When In2CN2O2 [P-3m1] is calculated with DFT-r2SCAN, the calculated E$_g$^dir is 2.599 eV. We ran DFT-HSE06 on Ba5SnS6 [C2/m] (+1.5% biaxial strain in the (100) plane) and found that its calculated E$_g$^dir is 2.895 eV, its energy difference ΔE with respect to the unstrained lattice is 3.745 meV atom⁻¹ and its average in-plane stress (tensile positive) is 1.073 GPa. We ran DFT-HSE06 on monoclinic SrCa$_5$Se$_6$ [No. 12] and found that its calculated E$_g$^dir is 3.726 eV. When triclinic NaAgTa$_2$N$_4$ [No. 1] is calculated with DFT-HSE06, the calculated E$_g$^dir is 2.977 eV. We ran QSGW on CaSnC2O6 [R-3] and found that its calculated E$_g$^dir is 6.710 eV. When rhombohedral Tl$_6$WO$_{12}$ [No. 148] is calculated with DFT-r2SCAN, the calculated E$_g$^dir is 0.534 eV. When hexagonal InGaSSe [No. 186] is calculated with rev-vdW-DF2, the calculated E$_g$^dir is 0.489 eV. We ran DFT (LDA) on monoclinic Mg$_3$Cd$_2$HgTe$_6$ [No. 8] (uniaxially strained by -1.5% along [100]) and found that its calculated E$_g$^dir is 1.003 eV.